Simulation summary

ZnCd3S4 (Pm-3m, cubic)
functional: DFT (PBEsol)
remark: doubtful: the cell and its end members may not have kept one structure
ΔH_mix relative to CdS (Fm-3m) and ZnS (Fm-3m): 38.27 meV per atom